Calculated properties

[rev-vdW-DF2] NbF5* + Si* → NbF4* + SiF* at the Si-terminated (10-12) facet of NbSi2 with 13.7 Si per nm² already preadsorbed, slab area 1.53 × 10⁻¹⁴ cm² per cell (remark: this method missed its lab check on clean surfaces' barriers; the layer has a lower arrangement that the search missed; the surface itself rearranges): transition-state destabilisation relative to the clean surface, both energies referenced to the gas (positive = less stable) = 0.03 eV
[r2SCAN+rVV10//rev-vdW-DF2] surface reaction (CH3)3CNH2* → CH3C(CH2)(CH3)NH2* + H* over Rh(111) at a Me-amd coverage of 2.5 per nm², 1.57 nm² cell, Me-amd: N,N'-dimethylacetamidinate (remark: the same calculation in rev-vdW-DF2 missed its lab check on clean surfaces' barriers; the slab's lower magnetic state isn't used; the clean surface's cell may differ in width): transition-state destabilisation relative to the clean surface, both energies referenced to the gas (positive = less stable) = 0.40 eV
[rev-vdW-DF2] H2O2(a) → OOH(a) + H(a) on the Mo(110) surface with a preadsorbed oxygen density of 10.7 atoms/nm², slab area 1.12 × 10⁻¹⁴ cm² per cell (remark: this method missed its lab check on clean surfaces' barriers; the layer has a lower arrangement that the search missed; only an estimate, as no saddle converged; the clean surface's value is doubtful): transition-state destabilisation relative to the clean surface, both energies referenced to the gas (positive = less stable) = 0.78 eV
[rev-vdW-DF2] reaction AlH(CH3)2* → AlH(CH3)* + CH3* on Al-terminated RuAl(100) precovered with 1.9 chd per nm², 1.61 nm² cell, chd: 1,3-cyclohexadiene (remark: this method missed its lab check on clean surfaces' barriers; the clean surface's cell may differ in width): transition-state destabilisation relative to the clean surface, both energies referenced to the gas (positive = less stable) = 0.26 eV
[optB88-vdW//rev-vdW-DF2] the reaction IrF6* + B* → IrF5* + BF* on Ir(111) precovered with 21.3 B per nm², 1.03 nm² cell (remark: the same calculation in rev-vdW-DF2 missed its lab check on clean surfaces' barriers; the surface itself rearranges; the search may have missed a lower arrangement of the layer; the clean surface's value is doubtful; the barrier may be too low, as DFT didn't follow the whole path; only an estimate, as no saddle converged; it binds differently on the clean surface): transition-state destabilisation relative to the clean surface, both energies referenced to the gas (positive = less stable) = -1.37 eV
[RPBE//rev-vdW-DF2] reaction AlCl3* → AlCl2* + Cl* on Al-terminated θ-CuAl2(001) precovered with 2.2 hfac per nm², 1.83 nm² cell, hfac: hexafluoroacetylacetonate (remark: the surface itself rearranges; counts from the reactant's rearranged layer; the search may have missed a lower arrangement of the layer; the clean surface's cell may differ in width): transition-state destabilisation relative to the clean surface, both energies referenced to the gas (positive = less stable) = 1.76 eV
[optB88-vdW//rev-vdW-DF2] reaction SiCl4* → SiCl3* + Cl* on Si-terminated IrSi(011) (axes b < a < c) precovered with 19.1 Ir per nm², slab area 1.57 × 10⁻¹⁴ cm² per cell (remark: the same calculation in rev-vdW-DF2 missed its lab check on clean surfaces' barriers; it binds differently on the clean surface): transition-state destabilisation relative to the clean surface, both energies referenced to the gas (positive = less stable) = -0.75 eV
[RPBE//rev-vdW-DF2] the reaction Ru(CO)4* → Ru(CO)3* + CO* on Ru(0001) precovered with 9.8 H per nm², 1.02 nm² cell (remark: the clean surface's value is doubtful): transition-state destabilisation relative to the clean surface, both energies referenced to the gas (positive = less stable) = 0.55 eV
[optB88-vdW//rev-vdW-DF2] dissociation of adsorbed Ti(C6H6)2 into adsorbed Ti(C6H6) and C6H6 on the Si-terminated (111) surface of C54 TiSi2 carrying 3.9 N(CH3)2 per nm², slab area 1.82 × 10⁻¹⁴ cm² per cell (remark: the same calculation in rev-vdW-DF2 missed its lab check on clean surfaces' barriers; the barrier may be too high, as the path starts above the reactants' lowest state; the layer rearranges into a higher form than its reference, and a lower one may exist; the search may have missed a lower arrangement of the layer; DFT didn't follow the whole path; it binds differently on the clean surface; the clean surface's value is doubtful): transition-state destabilisation relative to the clean surface, both energies referenced to the gas (positive = less stable) = 1.62 eV
[r2SCAN+rVV10//rev-vdW-DF2] the reaction SiH3Cl* → SiH2Cl* + H* on Si-terminated Mo3Si(110) precovered with 8.9 Cl per nm², 1.35 nm² cell (remark: the same calculation in rev-vdW-DF2 missed its lab check on clean surfaces' barriers; the saddle has no imaginary mode on a rigid slab; the layer rearranges into a higher form than its reference, and a lower one may exist; DFT didn't follow the whole path; it binds differently on the clean surface): transition-state destabilisation relative to the clean surface, both energies referenced to the gas (positive = less stable) = 2.38 eV
[rev-vdW-DF2] the reaction Si3H8* + F* → SiH3SiH2SiH2* + HF* on Si-terminated PtSi(011) (axes b < a < c) precovered with 5.1 F per nm², 1.58 nm² cell (remark: this method missed its lab check on clean surfaces' barriers; the clean surface's value is doubtful): transition-state destabilisation relative to the clean surface, both energies referenced to the gas (positive = less stable) = 1.13 eV
[RPBE//rev-vdW-DF2] reaction Si2Cl6* → 2 SiCl3* on Ni/Si-terminated NiSi(111) precovered with 1.9 acac per nm², 1.54 nm² cell, acac: acetylacetonate (remark: DFT didn't follow the whole path; the clean surface's cell may differ in width; the clean surface's value is doubtful; further bonds break past the saddle; it binds differently on the clean surface): transition-state destabilisation relative to the clean surface, both energies referenced to the gas (positive = less stable) = 1.64 eV